Relaxed structures from a DFT study of the etch step *NH + HBr(g) → Br (held as an anion, near the surface but with no covalent bond to it) + *NH-H (HBr splitting its H-Br bond) on GaN(10-10), with one NH2 on each top Ga and one H on each top N

They can include metastable forms, forms that only their symmetry keeps from distorting, and reference structures, such as a clean host or a free molecule. Many lattices were held, and may come from another functional. Learned potentials proposed many of the starting structures, and made any amorphous part.

A slab (1 Br, 48 Ga, 37 H and 60 N atoms), relaxed in r2SCAN+rVV10 with the first 72 atoms held:
146
Lattice="10.8451 0 0 -4.9375 9.0948 0 0 0 30" pbc="T T F"
H 2.153 0.94 6
H 4.947 2.454 6.001
H 7.739 3.969 6
H -0.313 5.485 6.001
H 2.476 7.003 6
H 5.271 8.517 6.001
H 4.32 0.944 6.148
H 7.113 2.458 6.148
H -0.94 3.975 6.149
H 1.854 5.49 6.149
H 4.644 7.007 6.148
H -3.407 8.523 6.148
N 1.445 0.383 6.471
N 4.237 1.899 6.471
N 7.03 3.414 6.471
N -1.023 4.93 6.472
N 1.769 6.446 6.472
N 4.561 7.962 6.471
H 8.385 1.216 7.479
H 0.332 2.733 7.479
H 3.125 4.248 7.479
H 5.918 5.764 7.479
H -2.135 7.279 7.479
H 0.656 8.796 7.479
Ga 1.394 0.711 8.309
Ga 4.186 2.227 8.309
Ga 6.979 3.743 8.309
Ga -1.074 5.258 8.309
Ga 1.718 6.775 8.31
Ga 4.51 8.29 8.309
N 8.537 0.934 8.448
N 0.484 2.45 8.448
N 3.276 3.966 8.448
N 6.068 5.481 8.448
N -1.985 6.997 8.448
N 0.807 8.513 8.448
Ga 6.809 0.778 9.312
N 3.084 0.95 9.274
Ga -1.244 2.294 9.312
N 5.876 2.466 9.274
Ga 1.548 3.81 9.312
N 8.668 3.982 9.274
Ga 4.341 5.326 9.312
N 0.615 5.498 9.275
Ga -3.712 6.841 9.312
N 3.407 7.013 9.274
Ga -0.92 8.357 9.312
N 6.199 8.529 9.274
N 7.122 0.198 11.127
Ga 2.79 1.514 11.105
N -0.93 1.714 11.127
Ga 5.582 3.03 11.106
N 1.862 3.23 11.127
Ga 8.374 4.546 11.106
N 4.654 4.745 11.127
Ga 0.321 6.062 11.106
N -3.399 6.261 11.127
Ga 3.113 7.577 11.106
N -0.607 7.777 11.128
Ga 5.905 9.093 11.105
Ga 5.421 0.001 12.048
N 1.697 0.198 12.031
Ga 8.213 1.517 12.047
N 4.489 1.714 12.031
Ga 0.16 3.033 12.048
N 7.282 3.229 12.032
Ga 2.952 4.549 12.048
N -0.771 4.745 12.031
Ga 5.745 6.064 12.048
N 2.021 6.261 12.031
Ga -2.309 7.58 12.048
N 4.813 7.777 12.031
Ga 1.394 0.755 13.869
N 8.514 0.953 13.882
Ga 4.183 2.274 13.867
N 0.462 2.468 13.886
Ga 6.973 3.786 13.864
N 3.252 3.985 13.883
Ga -1.072 5.303 13.863
N 6.042 5.5 13.878
Ga 1.719 6.824 13.867
N -2.005 7.017 13.877
Ga 4.507 8.335 13.868
N 0.788 8.536 13.88
Ga 6.816 0.755 14.814
N 3.092 0.959 14.8
Ga 9.606 2.261 14.807
N 5.882 2.467 14.788
Ga 1.559 3.782 14.808
N 8.683 3.977 14.775
Ga 4.342 5.309 14.809
N 0.631 5.496 14.783
Ga 7.134 6.824 14.796
N 3.416 7.025 14.799
Ga -0.915 8.338 14.802
N 6.205 8.539 14.793
N 7.127 0.204 16.65
Ga 2.793 1.505 16.635
Ga 5.555 3.052 16.604
Ga 8.348 4.573 16.581
N 4.623 4.739 16.634
Ga 0.32 6.098 16.596
N 7.427 6.259 16.613
Ga 3.108 7.594 16.633
N -0.608 7.785 16.624
Ga 5.909 9.087 16.629
N 9.907 1.698 16.662
N 1.853 3.208 16.663
N 1.729 0.149 17.496
N 4.517 1.68 17.509
Ga 0.142 3.04 17.521
N 7.276 3.229 17.455
N -0.769 4.739 17.456
N 2.034 6.229 17.491
N 4.831 7.741 17.502
Ga 8.194 1.517 17.607
Ga 2.952 4.52 17.617
Ga 5.757 6.008 17.604
Ga -2.286 7.506 17.599
Ga 0.506 9.041 17.617
H 7.113 3.621 18.393
H -0.945 5.138 18.391
H 1.814 6.649 18.411
H 1.512 0.335 18.488
H 4.354 2.052 18.451
H 4.754 8.034 18.483
N 6.11 5.331 19.322
N -1.894 6.775 19.296
N 0.896 8.286 19.289
N 3.28 3.876 19.364
N 8.463 1.457 19.474
N 0.087 2.718 19.48
H -2.634 6.101 19.507
H -0.935 2.455 19.648
H 5.382 4.679 19.611
H 2.655 3.141 19.677
H 0.106 7.812 19.719
H 8.885 0.639 19.91
H 0.565 1.884 19.866
H 7.645 1.722 20.013
H 0.339 3.535 20.03
H 6.145 6.071 20.022
H -2.024 7.478 20.024
H 1.337 8.884 19.977
H 3.275 4.583 20.093
Br -4.535 8.765 20.557

A slab (1 Br, 48 Ga, 37 H and 60 N atoms), relaxed in r2SCAN+rVV10 with the first 72 atoms held:
146
Lattice="10.8451 0 0 -4.9375 9.0948 0 0 0 30" pbc="T T F"
H 2.153 0.94 6
H 4.947 2.454 6.001
H 7.739 3.969 6
H -0.313 5.485 6.001
H 2.476 7.003 6
H 5.271 8.517 6.001
H 4.32 0.944 6.148
H 7.113 2.458 6.148
H -0.94 3.975 6.149
H 1.854 5.49 6.149
H 4.644 7.007 6.148
H -3.407 8.523 6.148
N 1.445 0.383 6.471
N 4.237 1.899 6.471
N 7.03 3.414 6.471
N -1.023 4.93 6.472
N 1.769 6.446 6.472
N 4.561 7.962 6.471
H 8.385 1.216 7.479
H 0.332 2.733 7.479
H 3.125 4.248 7.479
H 5.918 5.764 7.479
H -2.135 7.279 7.479
H 0.656 8.796 7.479
Ga 1.394 0.711 8.309
Ga 4.186 2.227 8.309
Ga 6.979 3.743 8.309
Ga -1.074 5.258 8.309
Ga 1.718 6.775 8.31
Ga 4.51 8.29 8.309
N 8.537 0.934 8.448
N 0.484 2.45 8.448
N 3.276 3.966 8.448
N 6.068 5.481 8.448
N -1.985 6.997 8.448
N 0.807 8.513 8.448
Ga 6.809 0.778 9.312
N 3.084 0.95 9.274
Ga -1.244 2.294 9.312
N 5.876 2.466 9.274
Ga 1.548 3.81 9.312
N 8.668 3.982 9.274
Ga 4.341 5.326 9.312
N 0.615 5.498 9.275
Ga -3.712 6.841 9.312
N 3.407 7.013 9.274
Ga -0.92 8.357 9.312
N 6.199 8.529 9.274
N 7.122 0.198 11.127
Ga 2.79 1.514 11.105
N -0.93 1.714 11.127
Ga 5.582 3.03 11.106
N 1.862 3.23 11.127
Ga 8.374 4.546 11.106
N 4.654 4.745 11.127
Ga 0.321 6.062 11.106
N -3.399 6.261 11.127
Ga 3.113 7.577 11.106
N -0.607 7.777 11.128
Ga 5.905 9.093 11.105
Ga 5.421 0.001 12.048
N 1.697 0.198 12.031
Ga 8.213 1.517 12.047
N 4.489 1.714 12.031
Ga 0.16 3.033 12.048
N 7.282 3.229 12.032
Ga 2.952 4.549 12.048
N -0.771 4.745 12.031
Ga 5.745 6.064 12.048
N 2.021 6.261 12.031
Ga -2.309 7.58 12.048
N 4.813 7.777 12.031
Ga 1.391 0.759 13.875
N 8.513 0.947 13.875
Ga 4.184 2.27 13.871
N 0.46 2.468 13.878
Ga 6.965 3.787 13.86
N 3.259 3.982 13.873
Ga -1.073 5.307 13.859
N 6.047 5.509 13.881
Ga 1.724 6.829 13.863
N -2.006 7.021 13.882
Ga 4.512 8.335 13.874
N 0.784 8.536 13.881
Ga 6.821 0.75 14.822
N 3.085 0.952 14.822
Ga 9.6 2.26 14.797
N 5.884 2.463 14.786
Ga 1.564 3.778 14.798
N 8.679 3.98 14.76
Ga 4.342 5.306 14.808
N 0.633 5.496 14.771
Ga -3.711 6.834 14.799
N 3.419 7.022 14.796
Ga -0.914 8.34 14.801
N -4.633 8.55 14.828
N 7.125 0.195 16.644
Ga 2.806 1.543 16.647
N 9.874 1.727 16.638
Ga 5.559 3.036 16.61
N 1.842 3.226 16.631
Ga 8.336 4.517 16.564
N 4.639 4.731 16.619
Ga 0.385 6.072 16.585
N 7.432 6.248 16.619
Ga 3.114 7.593 16.636
N -0.579 7.78 16.627
Ga 10.787 0.025 16.658
N 4.52 1.665 17.519
N 7.276 3.216 17.463
N -0.79 4.78 17.455
N 2.061 6.216 17.495
N 4.835 7.728 17.503
Ga 8.19 1.503 17.645
Ga 0.12 3.048 17.56
Ga 2.969 4.499 17.618
Ga 5.744 5.996 17.626
Ga -2.081 7.171 17.587
N 1.554 0.447 17.715
Ga 0.532 9.048 17.661
H 1.26 1.179 18.434
H 7.11 3.623 18.396
H -0.936 5.054 18.434
H 1.823 6.651 18.41
H -3.179 8.815 18.418
H 4.352 2.069 18.451
H 4.773 8.002 18.502
N 0.476 2.503 19.314
N 3.352 3.802 19.322
N 6.148 5.258 19.299
N 0.968 8.24 19.285
N -1.97 6.959 19.401
N 8.138 1.169 19.471
H 5.483 4.519 19.527
H 2.634 3.156 19.64
H -0.185 1.858 19.744
H -2.823 6.561 19.788
H 1.586 8.853 19.818
H 8.823 0.527 19.874
H 0.227 7.889 19.876
H 8.171 2.018 20.027
H 0.673 3.232 19.991
H 6.048 5.964 20.032
H -1.771 7.786 19.955
H 3.46 4.501 20.051
Br 5.883 8.394 20.577

A slab (1 Br, 48 Ga, 37 H and 60 N atoms), relaxed in r2SCAN+rVV10 with the first 72 atoms held:
146
Lattice="10.8451 0 0 -4.9375 9.0948 0 0 0 30" pbc="T T F"
H 2.153 0.94 6
H 4.947 2.454 6.001
H 7.739 3.969 6
H -0.313 5.485 6.001
H 2.476 7.003 6
H 5.271 8.517 6.001
H 4.32 0.944 6.148
H 7.113 2.458 6.148
H -0.94 3.975 6.149
H 1.854 5.49 6.149
H 4.644 7.007 6.148
H -3.407 8.523 6.148
N 1.445 0.383 6.471
N 4.237 1.899 6.471
N 7.03 3.414 6.471
N -1.023 4.93 6.472
N 1.769 6.446 6.472
N 4.561 7.962 6.471
H 8.385 1.216 7.479
H 0.332 2.733 7.479
H 3.125 4.248 7.479
H 5.918 5.764 7.479
H -2.135 7.279 7.479
H 0.656 8.796 7.479
Ga 1.394 0.711 8.309
Ga 4.186 2.227 8.309
Ga 6.979 3.743 8.309
Ga -1.074 5.258 8.309
Ga 1.718 6.775 8.31
Ga 4.51 8.29 8.309
N 8.537 0.934 8.448
N 0.484 2.45 8.448
N 3.276 3.966 8.448
N 6.068 5.481 8.448
N -1.985 6.997 8.448
N 0.807 8.513 8.448
Ga 6.809 0.778 9.312
N 3.084 0.95 9.274
Ga -1.244 2.294 9.312
N 5.876 2.466 9.274
Ga 1.548 3.81 9.312
N 8.668 3.982 9.274
Ga 4.341 5.326 9.312
N 0.615 5.498 9.275
Ga -3.712 6.841 9.312
N 3.407 7.013 9.274
Ga -0.92 8.357 9.312
N 6.199 8.529 9.274
N 7.122 0.198 11.127
Ga 2.79 1.514 11.105
N -0.93 1.714 11.127
Ga 5.582 3.03 11.106
N 1.862 3.23 11.127
Ga 8.374 4.546 11.106
N 4.654 4.745 11.127
Ga 0.321 6.062 11.106
N -3.399 6.261 11.127
Ga 3.113 7.577 11.106
N -0.607 7.777 11.128
Ga 5.905 9.093 11.105
Ga 5.421 0.001 12.048
N 1.697 0.198 12.031
Ga 8.213 1.517 12.047
N 4.489 1.714 12.031
Ga 0.16 3.033 12.048
N 7.282 3.229 12.032
Ga 2.952 4.549 12.048
N -0.771 4.745 12.031
Ga 5.745 6.064 12.048
N 2.021 6.261 12.031
Ga -2.309 7.58 12.048
N 4.813 7.777 12.031
Ga 1.38 0.756 13.865
N 8.52 0.954 13.88
Ga 4.196 2.283 13.853
N 0.46 2.468 13.88
Ga 6.979 3.789 13.867
N 3.253 3.982 13.876
Ga -1.076 5.304 13.864
N 6.052 5.507 13.881
Ga 1.72 6.825 13.866
N -2.005 7.02 13.879
Ga 4.511 8.336 13.872
N 0.787 8.536 13.88
Ga 6.824 0.749 14.819
N 3.092 0.937 14.79
Ga 9.605 2.27 14.816
N 5.885 2.461 14.784
Ga 1.547 3.793 14.795
N -2.164 3.986 14.784
Ga 4.347 5.306 14.804
N 0.625 5.505 14.785
Ga -3.699 6.822 14.819
N 3.419 7.019 14.787
Ga -0.902 8.316 14.815
N -4.627 8.542 14.818
Ga 2.891 1.637 16.531
Ga 10.794 0.008 16.636
N 7.129 0.197 16.642
Ga 5.588 3.048 16.607
N 1.851 3.209 16.629
Ga -2.475 4.57 16.607
N 4.64 4.726 16.615
Ga 0.323 6.072 16.616
N -3.393 6.282 16.644
Ga 3.096 7.582 16.623
N -0.608 7.785 16.644
N 9.905 1.705 16.651
N 4.513 1.66 17.515
N 7.296 3.217 17.456
N -0.75 4.713 17.482
N 2.04 6.211 17.483
N 4.819 7.714 17.482
Ga 8.203 1.5 17.64
Ga 0.149 2.995 17.619
Ga 2.971 4.514 17.623
Ga 5.761 5.99 17.611
Ga 0.533 9.028 17.65
Ga -2.224 7.465 17.665
N 1.565 0.052 17.826
H 1.757 0.92 18.37
H 4.33 2.079 18.44
H 7.116 3.611 18.393
H -0.922 5.106 18.421
H 1.82 6.64 18.404
H 4.721 7.991 18.471
H -3.891 8.733 18.694
N 0.648 2.435 19.334
N 3.361 3.822 19.324
N 6.147 5.218 19.28
N -1.865 6.709 19.344
N 0.955 8.248 19.287
N 8.162 1.181 19.471
H 5.448 4.515 19.516
H 2.617 3.194 19.629
H -2.642 6.083 19.572
H 0.105 1.664 19.723
H 0.193 7.838 19.815
H 8.829 0.515 19.86
H 1.507 8.875 19.868
H 8.279 2.037 20.007
H 0.611 3.177 20.027
H 3.461 4.533 20.044
H 6.121 5.915 20.024
H -1.885 7.398 20.093
Br 5.986 8.363 20.547

A slab (1 Br, 48 Ga, 37 H and 60 N atoms), relaxed in r2SCAN+rVV10 with the first 72 atoms held:
146
Lattice="10.8451 0 0 -4.9375 9.0948 0 0 0 30" pbc="T T F"
H 2.153 0.94 6
H 4.947 2.454 6.001
H 7.739 3.969 6
H -0.313 5.485 6.001
H 2.476 7.003 6
H 5.271 8.517 6.001
H 4.32 0.944 6.148
H 7.113 2.458 6.148
H -0.94 3.975 6.149
H 1.854 5.49 6.149
H 4.644 7.007 6.148
H -3.407 8.523 6.148
N 1.445 0.383 6.471
N 4.237 1.899 6.471
N 7.03 3.414 6.471
N -1.023 4.93 6.472
N 1.769 6.446 6.472
N 4.561 7.962 6.471
H 8.385 1.216 7.479
H 0.332 2.733 7.479
H 3.125 4.248 7.479
H 5.918 5.764 7.479
H -2.135 7.279 7.479
H 0.656 8.796 7.479
Ga 1.394 0.711 8.309
Ga 4.186 2.227 8.309
Ga 6.979 3.743 8.309
Ga -1.074 5.258 8.309
Ga 1.718 6.775 8.31
Ga 4.51 8.29 8.309
N 8.537 0.934 8.448
N 0.484 2.45 8.448
N 3.276 3.966 8.448
N 6.068 5.481 8.448
N -1.985 6.997 8.448
N 0.807 8.513 8.448
Ga 6.809 0.778 9.312
N 3.084 0.95 9.274
Ga -1.244 2.294 9.312
N 5.876 2.466 9.274
Ga 1.548 3.81 9.312
N 8.668 3.982 9.274
Ga 4.341 5.326 9.312
N 0.615 5.498 9.275
Ga -3.712 6.841 9.312
N 3.407 7.013 9.274
Ga -0.92 8.357 9.312
N 6.199 8.529 9.274
N 7.122 0.198 11.127
Ga 2.79 1.514 11.105
N -0.93 1.714 11.127
Ga 5.582 3.03 11.106
N 1.862 3.23 11.127
Ga 8.374 4.546 11.106
N 4.654 4.745 11.127
Ga 0.321 6.062 11.106
N -3.399 6.261 11.127
Ga 3.113 7.577 11.106
N -0.607 7.777 11.128
Ga 5.905 9.093 11.105
Ga 5.421 0.001 12.048
N 1.697 0.198 12.031
Ga 8.213 1.517 12.047
N 4.489 1.714 12.031
Ga 0.16 3.033 12.048
N 7.282 3.229 12.032
Ga 2.952 4.549 12.048
N -0.771 4.745 12.031
Ga 5.745 6.064 12.048
N 2.021 6.261 12.031
Ga -2.309 7.58 12.048
N 4.813 7.777 12.031
Ga 1.395 0.756 13.869
N 8.515 0.954 13.882
Ga 4.184 2.275 13.867
N 0.463 2.469 13.886
Ga 6.975 3.788 13.864
N 3.253 3.987 13.883
Ga -1.072 5.304 13.863
N 6.043 5.501 13.878
Ga 1.72 6.825 13.867
N -2.004 7.018 13.877
Ga 4.508 8.336 13.868
N 0.789 8.537 13.88
Ga 6.817 0.756 14.814
N 3.093 0.96 14.799
Ga 9.607 2.263 14.806
N 5.883 2.469 14.787
Ga 1.56 3.784 14.807
N 8.683 3.978 14.776
Ga 4.343 5.311 14.808
N 0.632 5.498 14.784
Ga 7.135 6.825 14.797
N 3.417 7.026 14.799
Ga -0.914 8.339 14.802
N 6.206 8.54 14.793
N 7.128 0.206 16.649
Ga 2.794 1.507 16.633
Ga 5.557 3.055 16.603
Ga 8.35 4.575 16.583
N 4.625 4.742 16.634
Ga 0.321 6.1 16.597
N 7.429 6.26 16.614
Ga 3.109 7.597 16.632
N -0.607 7.787 16.624
Ga -4.935 9.09 16.629
N 9.908 1.7 16.661
N 1.854 3.21 16.661
N 1.731 0.151 17.495
N 4.518 1.684 17.507
Ga 0.144 3.041 17.521
N 7.278 3.231 17.456
N -0.767 4.74 17.457
N 2.036 6.23 17.492
N 4.832 7.743 17.501
Ga 8.196 1.52 17.606
Ga 2.953 4.521 17.615
Ga 5.757 6.011 17.604
Ga -2.285 7.508 17.599
Ga 0.506 9.046 17.615
H 4.355 2.056 18.449
H 7.114 3.621 18.395
H -0.942 5.139 18.392
H 1.816 6.65 18.413
H 1.515 0.336 18.487
H 4.753 8.036 18.483
N 6.109 5.334 19.322
N -1.891 6.775 19.296
N 0.893 8.293 19.289
N 3.28 3.873 19.362
N 8.469 1.453 19.471
N 0.091 2.716 19.479
H -2.635 6.105 19.508
H -0.93 2.453 19.648
H 5.381 4.683 19.611
H 2.655 3.137 19.672
H 0.103 7.816 19.715
H 8.894 0.633 19.901
H 0.57 1.882 19.865
H 7.65 1.709 20.014
H 0.343 3.533 20.03
H 6.143 6.075 20.022
H -2.015 7.478 20.024
H 1.324 8.897 19.979
H 3.278 4.577 20.093
Br -4.53 8.764 20.556

A slab (1 Br, 48 Ga, 37 H and 60 N atoms), relaxed in r2SCAN+rVV10 with the first 72 atoms held:
146
Lattice="10.8451 0 0 -4.9375 9.0948 0 0 0 30" pbc="T T F"
H 2.153 0.94 6
H 4.947 2.454 6.001
H 7.739 3.969 6
H -0.313 5.485 6.001
H 2.476 7.003 6
H 5.271 8.517 6.001
H 4.32 0.944 6.148
H 7.113 2.458 6.148
H -0.94 3.975 6.149
H 1.854 5.49 6.149
H 4.644 7.007 6.148
H -3.407 8.523 6.148
N 1.445 0.383 6.471
N 4.237 1.899 6.471
N 7.03 3.414 6.471
N -1.023 4.93 6.472
N 1.769 6.446 6.472
N 4.561 7.962 6.471
H 8.385 1.216 7.479
H 0.332 2.733 7.479
H 3.125 4.248 7.479
H 5.918 5.764 7.479
H -2.135 7.279 7.479
H 0.656 8.796 7.479
Ga 1.394 0.711 8.309
Ga 4.186 2.227 8.309
Ga 6.979 3.743 8.309
Ga -1.074 5.258 8.309
Ga 1.718 6.775 8.31
Ga 4.51 8.29 8.309
N 8.537 0.934 8.448
N 0.484 2.45 8.448
N 3.276 3.966 8.448
N 6.068 5.481 8.448
N -1.985 6.997 8.448
N 0.807 8.513 8.448
Ga 6.809 0.778 9.312
N 3.084 0.95 9.274
Ga -1.244 2.294 9.312
N 5.876 2.466 9.274
Ga 1.548 3.81 9.312
N 8.668 3.982 9.274
Ga 4.341 5.326 9.312
N 0.615 5.498 9.275
Ga -3.712 6.841 9.312
N 3.407 7.013 9.274
Ga -0.92 8.357 9.312
N 6.199 8.529 9.274
N 7.122 0.198 11.127
Ga 2.79 1.514 11.105
N -0.93 1.714 11.127
Ga 5.582 3.03 11.106
N 1.862 3.23 11.127
Ga 8.374 4.546 11.106
N 4.654 4.745 11.127
Ga 0.321 6.062 11.106
N -3.399 6.261 11.127
Ga 3.113 7.577 11.106
N -0.607 7.777 11.128
Ga 5.905 9.093 11.105
Ga 5.421 0.001 12.048
N 1.697 0.198 12.031
Ga 8.213 1.517 12.047
N 4.489 1.714 12.031
Ga 0.16 3.033 12.048
N 7.282 3.229 12.032
Ga 2.952 4.549 12.048
N -0.771 4.745 12.031
Ga 5.745 6.064 12.048
N 2.021 6.261 12.031
Ga -2.309 7.58 12.048
N 4.813 7.777 12.031
Ga 1.393 0.76 13.868
N 8.516 0.956 13.882
Ga 4.185 2.278 13.868
N 0.462 2.472 13.883
Ga 6.977 3.785 13.865
N 3.257 3.991 13.883
Ga -1.072 5.302 13.865
N 6.045 5.5 13.877
Ga 1.723 6.824 13.868
N -2.004 7.018 13.876
Ga 4.505 8.337 13.869
N 0.792 8.536 13.876
Ga 6.818 0.756 14.814
N 3.093 0.958 14.794
Ga 9.61 2.266 14.816
N 5.886 2.471 14.792
Ga 1.559 3.785 14.812
N 8.681 3.982 14.786
Ga 4.348 5.308 14.815
N 0.629 5.502 14.786
Ga 7.132 6.824 14.783
N 3.417 7.023 14.807
Ga -0.908 8.344 14.785
N 6.206 8.537 14.793
Ga 10.831 0.009 16.623
N 7.115 0.202 16.642
Ga 2.785 1.545 16.621
Ga 5.57 3.046 16.615
N 1.856 3.232 16.644
Ga 8.353 4.558 16.598
N 4.656 4.749 16.642
Ga 0.328 6.087 16.599
N 7.437 6.26 16.613
Ga 3.109 7.603 16.638
N -0.598 7.786 16.617
N 9.912 1.707 16.654
N 1.721 0.171 17.485
N 4.501 1.694 17.5
N 7.297 3.203 17.489
N -0.768 4.74 17.458
N 2.035 6.235 17.503
Ga -2.299 7.562 17.475
N 4.835 7.743 17.51
Ga 8.233 1.482 17.635
Ga 0.172 3.012 17.612
Ga 2.977 4.505 17.624
Ga 5.763 6.023 17.615
Ga 0.502 9.079 17.612
H 4.298 2.099 18.428
H 7.145 3.581 18.429
H -0.886 5.007 18.434
H 1.517 0.374 18.476
H 1.825 6.543 18.457
H 4.689 8.062 18.476
N 3.352 3.845 19.343
N 6.284 5.443 19.34
N 8.354 0.837 19.387
N -1.983 7.055 19.37
N 0.64 8.418 19.385
N 0.44 2.889 19.456
H -2.386 6.135 19.573
H -0.982 7.141 19.607
H 2.457 3.536 19.74
H 5.697 4.684 19.68
H 1.614 8.523 19.682
H 9.292 0.775 19.783
H 0.658 1.963 19.827
H -0.388 3.173 19.973
H 3.699 4.562 19.975
H 6.185 6.201 20.02
H -2.542 7.704 19.969
H 0.121 9.012 20.032
H 7.794 1.353 20.059
Br -4.357 8.748 20.669

A slab (1 Br, 48 Ga, 37 H and 60 N atoms), relaxed in r2SCAN+rVV10 with the first 72 atoms held:
146
Lattice="10.8451 0 0 -4.9375 9.0948 0 0 0 30" pbc="T T F"
H 2.153 0.94 6
H 4.947 2.454 6.001
H 7.739 3.969 6
H -0.313 5.485 6.001
H 2.476 7.003 6
H 5.271 8.517 6.001
H 4.32 0.944 6.148
H 7.113 2.458 6.148
H -0.94 3.975 6.149
H 1.854 5.49 6.149
H 4.644 7.007 6.148
H -3.407 8.523 6.148
N 1.445 0.383 6.471
N 4.237 1.899 6.471
N 7.03 3.414 6.471
N -1.023 4.93 6.472
N 1.769 6.446 6.472
N 4.561 7.962 6.471
H 8.385 1.216 7.479
H 0.332 2.733 7.479
H 3.125 4.248 7.479
H 5.918 5.764 7.479
H -2.135 7.279 7.479
H 0.656 8.796 7.479
Ga 1.394 0.711 8.309
Ga 4.186 2.227 8.309
Ga 6.979 3.743 8.309
Ga -1.074 5.258 8.309
Ga 1.718 6.775 8.31
Ga 4.51 8.29 8.309
N 8.537 0.934 8.448
N 0.484 2.45 8.448
N 3.276 3.966 8.448
N 6.068 5.481 8.448
N -1.985 6.997 8.448
N 0.807 8.513 8.448
Ga 6.809 0.778 9.312
N 3.084 0.95 9.274
Ga -1.244 2.294 9.312
N 5.876 2.466 9.274
Ga 1.548 3.81 9.312
N 8.668 3.982 9.274
Ga 4.341 5.326 9.312
N 0.615 5.498 9.275
Ga -3.712 6.841 9.312
N 3.407 7.013 9.274
Ga -0.92 8.357 9.312
N 6.199 8.529 9.274
N 7.122 0.198 11.127
Ga 2.79 1.514 11.105
N -0.93 1.714 11.127
Ga 5.582 3.03 11.106
N 1.862 3.23 11.127
Ga 8.374 4.546 11.106
N 4.654 4.745 11.127
Ga 0.321 6.062 11.106
N -3.399 6.261 11.127
Ga 3.113 7.577 11.106
N -0.607 7.777 11.128
Ga 5.905 9.093 11.105
Ga 5.421 0.001 12.048
N 1.697 0.198 12.031
Ga 8.213 1.517 12.047
N 4.489 1.714 12.031
Ga 0.16 3.033 12.048
N 7.282 3.229 12.032
Ga 2.952 4.549 12.048
N -0.771 4.745 12.031
Ga 5.745 6.064 12.048
N 2.021 6.261 12.031
Ga -2.309 7.58 12.048
N 4.813 7.777 12.031
Ga 1.398 0.753 13.867
N 8.507 0.945 13.873
Ga 4.198 2.282 13.851
N 0.465 2.47 13.879
Ga 6.963 3.795 13.859
N 3.266 3.995 13.872
Ga -1.08 5.315 13.86
N 6.061 5.521 13.905
Ga 1.718 6.84 13.86
N -2.009 7.025 13.9
Ga 4.504 8.326 13.858
N 0.765 8.536 13.903
Ga 6.808 0.758 14.818
N 3.115 0.958 14.764
Ga 9.592 2.277 14.778
N 5.885 2.476 14.793
Ga 1.553 3.818 14.775
N 8.666 3.989 14.755
Ga 4.35 5.315 14.818
N 0.625 5.526 14.76
N 3.412 7.025 14.799
N 6.206 8.513 14.774
Ga -3.678 6.816 14.874
Ga -0.926 8.32 14.87
Ga 2.849 1.676 16.525
Ga 10.723 0.012 16.551
N 7.093 0.196 16.647
N 9.86 1.702 16.602
Ga 5.576 3.061 16.618
N 1.876 3.295 16.595
Ga 8.374 4.5 16.589
N 4.654 4.76 16.639
Ga 0.332 6.047 16.594
Ga 3.092 7.601 16.627
N -3.348 6.255 16.764
N -0.675 7.739 16.758
H -2.794 8.615 16.901
N 1.655 0.348 17.235
N -0.721 4.629 17.368
N 4.502 1.698 17.501
Ga 0.196 2.952 17.533
N 7.288 3.192 17.491
N 2.026 6.253 17.501
N 4.827 7.735 17.507
Ga 8.206 1.488 17.618
Ga 2.97 4.548 17.624
Ga 0.484 9.064 17.644
Ga 5.76 6.009 17.669
Ga -2.058 7.018 18.045
H 1.665 0.295 18.261
H 4.289 2.097 18.427
H 7.108 3.624 18.412
H -0.849 4.94 18.366
H 1.796 6.607 18.438
H 4.638 8.102 18.448
N 0.538 2.605 19.341
N 3.281 3.86 19.344
N 6.11 5.188 19.32
N 8.542 0.847 19.359
N 0.872 8.449 19.382
N -1.171 6.158 19.477
H 2.408 3.394 19.623
H 5.371 4.55 19.605
H 9.478 1.12 19.653
H 0.693 1.66 19.678
H -0.333 6.714 19.676
H 1.821 8.7 19.657
H 7.919 1.264 20.047
H -0.091 3.074 19.983
H 3.44 4.587 20.037
Br -3.449 8.238 20.041
H 6.294 5.829 20.084
H 0.248 8.793 20.106
H -1.755 6.2 20.306
